Simulation summary

Task: estimate the PET-OMat-S (machine-learned potential) result for monoclinic MgSc3Ru2Ir2Zn4 (Cm, #8).
Answer: Hill shear modulus 48.29 GPa, Hill-averaged Young's modulus 128.3 GPa, frequency of the highest optical mode at Γ in the computed cell 310.9 cm⁻¹, mixing enthalpy with respect to Amm2 Mg2RuIrZn2 and Amm2 Sc2RuIrZn2 -20.95 meV per atom, ν (Hill average) 0.328 and longitudinal acoustic velocity (polycrystalline average) 4.643 km s⁻¹

Q: What does MACE-MPA-0 (machine-learned potential) give for BaLaZn2Si2 (P-3m1)?
A: The Hill shear modulus is 34.88 GPa, the Hill-averaged Young's modulus is 84.41 GPa, the C11 is 119.1 GPa, the C12 is 24.21 GPa, the C13 is 26.83 GPa and the C33 is 61.75 GPa.

Task: estimate the EAM (force field) result for monoclinic Ta5Mo3 (C2/m, #12).
Answer: Hill shear modulus 83.42 GPa, Hill-averaged Young's modulus 221.4 GPa, ν (Hill average) 0.327, longitudinal acoustic velocity (polycrystalline average) 4.726 km s⁻¹, vt (polycrystal) 2.396 km s⁻¹ and θD from elastic constants 310.7 K

Q: What does MACE-MPA-0 (machine-learned potential) give for monoclinic ordered Hf2NiAs0.25P0.75 (Cm, #8)?
A: The Hill shear modulus is 77.19 GPa, the Hill-averaged Young's modulus is 198.3 GPa, the frequency of the highest optical mode at Γ in the computed cell is 322.7 cm⁻¹, the mixing enthalpy with respect to P21/m Hf2NiP and P21/m Hf2NiAs is 2.131 meV per atom, the ν (Hill average) is 0.284 and the longitudinal acoustic velocity (polycrystalline average) is 4.699 km s⁻¹.

Q: What does DFT-PBEsol give for Zn2GeSi2O8 (C2/m)?
A: The Hill shear modulus is 77.58 GPa, the Hill-averaged Young's modulus is 202.2 GPa and the ν (Hill average) is 0.303.

Task: estimate the PET-OMat-S (machine-learned potential) result for orthorhombic Mn2Fe3Co6Ge (Immm, #71).
Answer: Hill shear modulus 87.03 GPa, Hill-averaged Young's modulus 223.8 GPa, frequency of the highest optical mode at Γ in the computed cell 288.5 cm⁻¹, mixing enthalpy with respect to Immm Mn5Co6Ge and Immm Fe5Co6Ge -4.879 meV per atom, ν (Hill average) 0.286 and longitudinal acoustic velocity (polycrystalline average) 5.915 km s⁻¹

Task: estimate the SevenNet-0 (machine-learned potential) result for Ge2N2S (Cmc21).
Answer: Hill shear modulus 38.93 GPa, Hill-averaged Young's modulus 96.78 GPa, frequency of the highest optical mode at Γ in the computed cell 750.0 cm⁻¹, ν (Hill average) 0.243, longitudinal acoustic velocity (polycrystalline average) 5.209 km s⁻¹ and vt (polycrystal) 3.035 km s⁻¹

Task: estimate the MACE-MPA-0 (machine-learned potential) result for trigonal CaMgRu2O6 (P312, #149) (remark: not the ground state).
Answer: Hill shear modulus 40.84 GPa, Hill-averaged Young's modulus 109.1 GPa, frequency of the highest optical mode at Γ in the computed cell 616.3 cm⁻¹, mixing enthalpy with respect to P6322 CaRuO3 and P6322 MgRuO3 10.58 meV per atom, ν (Hill average) 0.336 and longitudinal acoustic velocity (polycrystalline average) 5.859 km s⁻¹